Simulation summary

ScAgSe2 (I4_1/amd, #141), uniaxial [110] strain of +1%; DFT-PBE; energy difference ΔE with respect to the unstrained lattice: 0.387 meV atom⁻¹; axial stress under uniaxial loading (tensile positive): 0.554 GPa